Simulation summary

r²SCAN+rVV10 run on Sn2K2Se5 (C2/c, monoclinic) finished: K_0 = 26 GPa
r²SCAN+U run on Na2Cr(AsO4)(CO3) (P21/m) finished: ΔH_f = -1.93 eV atom⁻¹
r²SCAN+U run on PaFeF6 (Immm, orthorhombic) finished: ΔH_f = -3.50 eV atom⁻¹
r²SCAN+rVV10 run on HoTb2Tl3Se6 (C2/m, monoclinic) finished: avg. Bader vol. (Tl) = 30.4 Å³, avg. Bader vol. (Tb) = 17.0 Å³, avg. Bader vol. (Ho) = 16.1 Å³, avg. Bader vol. (Se) = 33.4 Å³
DFT-r2SCAN run on InNi14Ta (P4/mmm, tetragonal) finished: magnetisation μ_0M = 0.42 T, P(E_F) = -76 %
DFT-r2SCAN run on GaMgLa6 (I4/mmm, tetragonal) finished: Fermi-level density of states = 0.82 per eV per atom
r²SCAN+rVV10 run on matlockite-type BaHBr finished: H quadrupolar coupling magnitude = 0.0018 MHz, frequency of the uppermost H NQR line = 0.0013 MHz, EFG V_zz (Br) = -0.96 ×10²¹ V/m², quadrupole asymmetry parameter for bromine = 0.00, Br quadrupolar coupling magnitude = 7.18 MHz, frequency of the uppermost Br NQR line = 3.59 MHz
r²SCAN+U run on Ru4Mn2BaO11 (C2/c, monoclinic) finished: ω_p = 1.11 eV, square root of the mean-square Fermi velocity = 1.37 ×10⁵ m/s, ρλ = 59.9 ×10⁻¹⁶ Ω m², minimum plasma frequency = 0.87 eV, largest principal plasma frequency = 1.31 eV, figure of merit ρλ along the optimal transport axis = 45.9 ×10⁻¹⁶ Ω m²